Computed values

| Crystal | System | Functional | Remark | Thermodynamic energy threshold E$_{thr}$ at 0 K [eV] |
|---|---|---|---|---|
| gas-phase dissociative ionization e⁻ + Zn(OH)(Me-amd) → Zn(OH)⁺ + Me-amd + 2 e⁻ | Me-amd: N,N'-dimethylacetamidinato | r2SCAN-D4//ωB97X-D3(BJ) | not checked against measurements | 12.29 |
| gas-phase ion-pair formation e⁻ + MoO2Cl(OtBu) → MoO2Cl⁻ + OtBu⁺ (rearranged) + e⁻ | - | ωB97M-V//ωB97X-D3(BJ) | not checked against measurements; a ground state's spin is unsure | 7.52 |
| the gas-phase dissociative electron attachment e⁻ + In(OEt) → In⁻ + OEt | - | ωB97M-V//ωB97X-D3(BJ) | not checked against measurements; an atom's spin-orbit lowering may be too small; a structure keeps a stray imaginary mode | 3.09 |
| electron-attachment-induced fragmentation of vapor-phase SiCl$_2$(NH$_2$) into SiCl(NH$_2$)⁻ and neutral Cl | - | CCSD(T)//ωB97X-D3(BJ) | not checked against measurements | 2.48 |
| gas-phase dissociative ionization e⁻ + P(iPr)Cl2 → P(iPr)Cl + Cl⁺ + 2 e⁻ | - | B2GP-PLYP-D3(BJ)//ωB97X-D3(BJ) | not checked against measurements | 16.28 |
| OsOCl$_2$ + O⁻ channel of DEA to gaseous OsO$_2$Cl$_2$ | - | PBE0-D3(BJ)//ωB97X-D3(BJ) | not checked against measurements | 3.29 |
| the gas-phase dissociative electron attachment e⁻ + IrCp(NH3) → Ir(NH3)⁻ (as loosely held pieces) + Cp | - | r2SCAN-D4//ωB97X-D3(BJ) | not checked against measurements | 2.72 |
| the gas-phase dissociative ionization e⁻ + InH(OH2) → In(OH2)⁺ + H + 2 e⁻ | - | CCSD(T)//ωB97X-D3(BJ) | not checked against measurements | 7.62 |
| the gas-phase ion-pair formation e⁻ + TiF4(PMe3) → TiF4⁻ + PMe3⁺ + e⁻ | - | ωB97M-V//ωB97X-D3(BJ) | not checked against measurements | 6.67 |
| gas-phase dissociative attachment (e + ScCl$_2$(NCO) → NCO + ScCl$_2$⁻) | - | PBE0-D3(BJ)//ωB97X-D3(BJ) | not checked against measurements | 3.76 |
| the gas-phase dissociative electron attachment e⁻ + iPrCp → C8H10⁻ (SMILES CC(C)C1=CC=C[C]1) + H | parent molecule: isopropylcyclopentadienyl radical | PBE0-D3(BJ)//ωB97X-D3(BJ) | not checked against measurements | 3.09 |
| gas-phase dissociative ionization e⁻ + Zr(OMe)4 → Zr(OMe)3⁺ + OCH3 + 2 e⁻ | - | PBE0-D3(BJ)//ωB97X-D3(BJ) | not checked against measurements | 10.52 |
| the gas-phase dissociative ionization e⁻ + PO(OH)2 → PO(OH) + OH⁺ + 2 e⁻ | - | CCSD(T)//ωB97X-D3(BJ) | not checked against measurements | 15.26 |
| gas-phase dissociative electron attachment e⁻ + HfEt(NMe2)3 → Hf(NMe2)3 + C2H5⁻ | - | r2SCAN-D4//ωB97X-D3(BJ) | not checked against measurements | 3.38 |
| the gas-phase dissociative electron attachment e⁻ + CoCp(CO)2 → CoCp(CO)⁻ + CO | - | PBE0-D3(BJ)//ωB97X-D3(BJ) | not checked against measurements; the double hybrid and the other functionals disagree | 0.54 |
| gas-phase electron-impact dissociative ionization e + GaF$_3$(CO) → GaF$_2$(CO)⁺ + F + 2e | - | CCSD(T)//ωB97X-D3(BJ) | not checked against measurements | 13.62 |
| gas-phase dissociative electron attachment e⁻ + SiPh → Si⁻ + Ph | - | B2GP-PLYP-D3(BJ)//ωB97X-D3(BJ) | not checked against measurements | 2.35 |
| gas-phase dissociative electron attachment e⁻ + guan → CH3CHNC(N(CH3)2)NCH(CH3)2 + CH3⁻ | parent molecule: the neutral radical of the N,N'-diisopropyl-2-dimethylamidoguanidinato ligand | r2SCAN-D4//ωB97X-D3(BJ) | not checked against measurements | 1.01 |
| electron-attachment-induced fragmentation of vapor-phase PdH$_2$ into PdH⁻ and neutral H | - | B2GP-PLYP-D3(BJ)//ωB97X-D3(BJ) | not checked against measurements; a species has a lower, rearranged form | -0.26 |
| gas-phase dissociative attachment (e + Al(SH)$_3$ → SH + Al(SH)$_2$⁻) | - | PBE0-D3(BJ)//ωB97X-D3(BJ) | not checked against measurements | 1.96 |
| the gas-phase dissociative electron attachment e⁻ + Re(OH)4 → Re(OH)3⁻ + OH | - | PBE0-D3(BJ)//ωB97X-D3(BJ) | not checked against measurements | 2.78 |
| gas-phase electron-impact dissociative ionization e + WO$_2$Cl$_2$ → WO$_2$Cl⁺ + Cl + 2e | - | PBE0-D3(BJ)//ωB97X-D3(BJ) | not checked against measurements | 14.09 |
| the gas-phase dissociative electron attachment e⁻ + BH3(OMe2) → BH2(OMe2) + H⁻ | - | B2GP-PLYP-D3(BJ)//ωB97X-D3(BJ) | not checked against measurements | 3.77 |
| the gas-phase dissociative ionization e⁻ + HfI → Hf⁺ + I + 2 e⁻ | - | B2GP-PLYP-D3(BJ)//ωB97X-D3(BJ) | not checked against measurements; includes a large, rough spin-orbit shift; spin-contaminated; an atom's spin-orbit lowering may be too small | 10.06 |